First-principles data

Interstitial W (W_i) in monoclinic hafnium dioxide (total spin moment of 1 μB in the -3 charge state and 0 μB in the -4 charge state) was studied in HSE06 hybrid DFT (remark: one charge is never the lowest (negative U); such barriers missed their lab check, and real ones can be far lower), where its height of the crossing point above the initial-state minimum in the configuration coordinate diagram, electron capture at q = -3 equals 0.17 eV and its Marcus barrier for conduction-band electron capture by the -3 charge state equals 0.10 eV.

The vacancy-F pair (VO–FO) in low quartz (silicon(IV) oxide) (overall spin moment 0 μB when the defect charge is +3, 1 μB when it is +2, metastable arrangement when it is +2) was studied in r2SCAN meta-GGA (remark: one charge is never the lowest (negative U); the pair isn't bound at some charges; an unsure charge correction; one vibration describes it poorly; such barriers missed their lab check, and real ones can be far lower), where its classical hole-capture energy barrier from the crossing of the configuration-coordinate curves, initial charge +2 equals 0.00 eV.

Tc on Ti's site in tetragonal SrTiO3 (I4/mcm) (net spin 0 μB at charge +3 and 1 μB at charge +2) was studied in HISS (remark: depends on the cell's size; may include a distortion of the host itself; from an extrapolated curve; such barriers missed their lab check, and real ones can be far lower), where its height of the crossing point above the initial-state minimum in the configuration coordinate diagram, electron capture at q = +3 equals 1.04 eV.

A vacancy of N next to interstitial H in beta-Si3N4 (P63/m) (on the N site with 3 Si neighbours at a mean 1.74 Å, net spin 1 μB at charge -1 and 0 μB at charge -2, in a metastable form at charge -1) was studied in HISS (remark: one charge is never the lowest (negative U); such barriers missed their lab check, and real ones can be far lower), where its height of the crossing point above the initial-state minimum in the configuration coordinate diagram, electron capture at q = -1 equals 0.57 eV, its Marcus barrier for conduction-band electron capture by the -1 charge state equals 0.59 eV and its Eb (Marcus), hole capture, q = -2 equals 1.74 eV.

A Mn substitutional on Si (MnSi) in 3C-carborundum (F-43m) (total spin moment of 4 μB in the -1 charge state and 5 μB in the -2 charge state) was studied in r2SCAN meta-GGA (remark: one charge would lose its carrier to a band; such barriers missed their lab check, and real ones can be far lower), where its height of the crossing point above the initial-state minimum in the configuration coordinate diagram, electron capture at q = -1 equals 0.25 eV and its Marcus barrier for conduction-band electron capture by the -1 charge state equals 0.25 eV.

Within HISS, interstitial H (H_i) in zircon-type ZrSiO4 (total spin moment of 0 μB in the +1 charge state and 1 μB in the 0 charge state) (remark: one charge is never the lowest (negative U); from an extrapolated curve; such barriers missed their lab check, and real ones can be far lower) is found to have a height of the crossing point above the initial-state minimum in the configuration coordinate diagram, electron capture at q = +1 of 0.00 eV.

A Si substitutional on Hf (SiHf) in hafnium zirconate (Pc) (overall spin moment 0 μB when the defect charge is 0, 1 μB when it is -1, metastable arrangement when it is -1) was studied in HISS (remark: it has rearranged away from the named sites; from an extrapolated curve; such barriers missed their lab check, and real ones can be far lower), where its height of the crossing point above the initial-state minimum in the configuration coordinate diagram, electron capture at q = 0 equals 0.04 eV and its Marcus barrier for conduction-band electron capture by the 0 charge state equals 0.05 eV.

Within HSE06 hybrid DFT, the H-S pair (H_i–S_As) in gallium monoarsenide (overall spin moment 0 μB when the defect charge is +2, 1 μB when it is +1, metastable arrangement when it is +1) (remark: one charge is never the lowest (negative U); the pair isn't bound at some charges; from an extrapolated curve; such barriers missed their lab check, and real ones can be far lower) is found to have a height of the crossing point above the initial-state minimum in the configuration coordinate diagram, electron capture at q = +2 of 0.01 eV.

Within r2SCAN meta-GGA, the H-N pair (H_i–N_O) in bixbyite indium sesquioxide (overall spin moment 0 μB when the defect charge is +2, 1 μB when it is +1, metastable arrangement when it is +2) (remark: one charge is never the lowest (negative U); one vibration describes it poorly; the host also self-traps holes; such barriers missed their lab check, and real ones can be far lower) is found to have a classical hole-capture energy barrier from the crossing of the configuration-coordinate curves, initial charge +1 of 0.65 eV.

Within HSE06 hybrid DFT, a Pd substitutional on Al (PdAl) in aluminium nitride (total spin moment of 3 μB in the 0 charge state and 2 μB in the -1 charge state) (remark: such barriers missed their lab check, and real ones can be far lower) is found to have a classical hole-capture energy barrier from the crossing of the configuration-coordinate curves, initial charge -1 of 1.99 eV and an Eb (Marcus), hole capture, q = -1 of 1.62 eV.

A Ni substitutional on Mg (NiMg) in magnesium monoxide (total spin moment of 0 μB in the +2 charge state and 1 μB in the +1 charge state) was studied in HISS (remark: a lower electronic state was found; such barriers missed their lab check, and real ones can be far lower), where its classical hole-capture energy barrier from the crossing of the configuration-coordinate curves, initial charge +1 equals 0.08 eV and its Eb (Marcus), hole capture, q = +1 equals 0.08 eV.

Ir on Ga's site in β-Ga2O3 (C2/m) (on the Ga site with 6 O neighbours at a mean 2.00 Å, net spin 1 μB at charge +1 and 0 μB at charge 0) was studied in r2SCAN meta-GGA (remark: such barriers missed their lab check, and real ones can be far lower), where its height of the crossing point above the initial-state minimum in the configuration coordinate diagram, electron capture at q = +1 equals 0.15 eV and its Marcus barrier for conduction-band electron capture by the +1 charge state equals 0.14 eV.